{"formula": "Zr2MoGe2", "sg": "P4/mbm", "case": "(100) surface, 10.2 Å film", "xc": "HSE06 hybrid DFT", "remark": "doubtful: it includes the strain energy of another functional's geometry", "surface energy [J/m²]": 2.51}
{"formula": "SrPd4Si2", "sg": "P42/mnm", "case": "(001) surface, 3.8 Å film", "xc": "r2SCAN meta-GGA", "surface energy [J/m²]": 1.31}
{"formula": "Ti4AlSiC2", "sg": "P-6m2", "case": "(11-20) surface, 6.1 Å film", "xc": "r2SCAN meta-GGA", "surface energy [J/m²]": 2.51}
{"formula": "tetragonal Mo₈Ti", "sg": "I4/mmm, tetragonal", "case": "(100) face, thickness t = 9.4 Å", "xc": "PET-OMat-S (machine-learned potential)", "surface energy [J/m²]": 3.36}
{"formula": "trigonal Co₃Fe₂Pd₃", "sg": "P3m1, trigonal", "case": "(11-20) face, thickness t = 6.6 Å", "xc": "HISS", "remark": "doubtful: it includes the strain energy of another functional's geometry", "surface energy [J/m²]": 1.70}
{"formula": "monoclinic ClNaO₂", "sg": "C2/c, monoclinic", "case": "(100) face, thickness t = 11.6 Å", "xc": "HSE06 hybrid DFT", "surface energy [J/m²]": 0.15}
{"formula": "HfV2P", "sg": "Cmcm", "case": "(100) surface, 8.3 Å film", "xc": "MACE-MPA-0 (machine-learned potential)", "surface energy [J/m²]": 2.37}
{"formula": "hexagonal Co₃Ti", "sg": "P6₃/mmc, hexagonal", "case": "(0001) face, thickness t = 6.2 Å", "xc": "DFT (PBEsol)", "surface energy [J/m²]": 2.62}
{"formula": "Au2Cu3", "sg": "Immm", "case": "(001) surface, 14.6 Å film", "xc": "SG4", "remark": "doubtful: it includes the strain energy of another functional's geometry", "surface energy [J/m²]": 1.22, "expt.": "Cu0.6Au0.4 (alloy): mean surface energy 0.93 J/m² (1123 K)"}
{"formula": "tetragonal AuLaPtSi₂", "sg": "P4/nmm, tetragonal", "case": "(100) face, thickness t = 8.6 Å", "xc": "AM05", "remark": "doubtful: it includes the strain energy of another functional's geometry", "surface energy [J/m²]": 1.52}
{"formula": "tetragonal Ni₃Ta₂", "sg": "P4/nmm, tetragonal", "case": "(110) face, thickness t = 8.9 Å", "xc": "r2SCAN meta-GGA", "surface energy [J/m²]": 2.41}
{"formula": "Nb4W3Mo4", "sg": "C2/m", "case": "(110) surface, 8.9 Å film", "xc": "DFT (PBEsol)", "surface energy [J/m²]": 3.17}
{"formula": "hexagonal Ir₃Ti", "sg": "P6₃/mmc, hexagonal", "case": "(10-10) face, thickness t = 9.5 Å", "xc": "r2SCAN meta-GGA", "surface energy [J/m²]": 2.77}
{"formula": "tetragonal Mo₅Pt₄", "sg": "I4/mmm, tetragonal", "case": "(110) face, thickness t = 11.8 Å", "xc": "DFT-LDA", "remark": "doubtful: it includes the strain energy of another functional's geometry", "surface energy [J/m²]": 2.83}
{"formula": "rhombohedral ordered Ba₀.₅Ca₀.₅F", "sg": "R-3m, rhombohedral", "case": "(10-10) face, thickness t = 3.8 Å", "xc": "r2SCAN meta-GGA", "surface energy [J/m²]": 0.50}
{"formula": "tetragonal Ga₂PdRu", "sg": "P4/mmm, tetragonal", "case": "(110) face, thickness t = 10.8 Å", "xc": "DFT (PBEsol)", "surface energy [J/m²]": 1.52}
{"formula": "Hf3Mn2Pd", "sg": "P4/mmm", "case": "(110) surface, 9.0 Å film", "xc": "AM05", "remark": "doubtful: it includes the strain energy of another functional's geometry", "surface energy [J/m²]": 2.79}
{"formula": "orthorhombic Cu₂S₃Si", "sg": "Cmc2₁, orthorhombic", "case": "(110) face, thickness t = 10.9 Å", "xc": "r2SCAN meta-GGA", "surface energy [J/m²]": 0.45}
{"formula": "Sc3Ni2Ga", "sg": "P4/mmm", "case": "(110) surface, 9.0 Å film", "xc": "r2SCAN meta-GGA", "surface energy [J/m²]": 1.37}
{"formula": "tetragonal HfZn₃Zr₂", "sg": "P4/mmm, tetragonal", "case": "(110) face, thickness t = 9.3 Å", "xc": "DFT (PBEsol)", "surface energy [J/m²]": 1.93}
{"formula": "tetragonal ordered LaIn₀.₅Ga₀.₅", "sg": "P4/mmm, tetragonal", "case": "(110) face, thickness t = 10.7 Å", "xc": "HSE06 hybrid DFT", "remark": "doubtful: it includes the strain energy of another functional's geometry", "surface energy [J/m²]": 0.86}
{"formula": "monoclinic I₄In₂Sr", "sg": "C2/m, monoclinic", "case": "(100) face, thickness t = 18.2 Å", "xc": "PET-MAD-S 1.6 (machine-learned potential)", "surface energy [J/m²]": 0.05}
{"formula": "cubic BaGePd", "sg": "P2₁3, cubic", "case": "(001) face, thickness t = 13.5 Å", "xc": "HSE06 hybrid DFT", "remark": "doubtful: it includes the strain energy of another functional's geometry", "surface energy [J/m²]": 0.87}
{"formula": "tetragonal PdRh₂", "sg": "I4/mmm, tetragonal", "case": "(100) face, thickness t = 4.0 Å", "xc": "HSE06 hybrid DFT", "remark": "doubtful: it includes the strain energy of another functional's geometry", "surface energy [J/m²]": 2.00}